{"formula": "Al5PAs4", "sg": "I-4m2", "xc": "DFT-PBEsol", "volume [Å^3/atom]": 22.4}
{"formula": "Sc₂O₂Te", "sg": "I4/mmm, No. 139", "case": "ε_[001] = +2%, uniaxial", "xc": "DFT-PBE", "volume [Å^3/atom]": 16.7}